* ordered CsI₀.₇₅Cl₀.₂₅ (#65): r2SCAN + SOC SOC-corrected r2SCAN band gap 4.22 eV
* LiCePO (#129): r2SCAN + SOC SOC-corrected r2SCAN band gap 0.14 eV